formula  system  method  remark  result
amorphous InGaZnO4 bearing 6.9 OH per nm², with adsorbed SiH2Cl2  molecular adsorption, coverage 0.86 nm⁻²  ωB97M-V//r2SCAN+rVV10  not checked against measurements; one small patch, and a learned potential made the glass; the surface is metastable, as it has a lower form; at best metastable, as a reacted form is lower in r2SCAN+rVV10  binding energy to the surface (negative if bound) -1.08 eV
gas-phase protolysis MoO2Cl2 + CH3CH(CH3)OH → MoO2(CH3CH(CH3)O)Cl + HCl  -  ωB97X-D3(BJ)  -  Mo–Cl bond distance (reacting bond, first reactant) 2.24 Å; Mo–Cl Mayer bond order in the first reactant (reacting bond) 1.00; Hirshfeld charge q_Mo in reactant 1 0.89 e; length of the hydrogen–oxygen bond that reacts in the second reactant 0.96 Å; Mayer bond index for the H-O bond that reacts in the second reactant 0.98